[DD-RSH-CAM] aluminate sodalite Sr4Al6O12S: computed E_g (direct) = 6.130 eV
[MACE-MPA-0 (machine-learned potential)] Ag2 Co1 (space group I4/mmm): stiffness matrix element C44 = 52.81 GPa, ν_VRH = 0.338, isotropic aggregate V_P = 4.064 km s⁻¹, polycrystalline transverse sound velocity = 2.010 km s⁻¹, Debye temperature from elastic constants = 267.9 K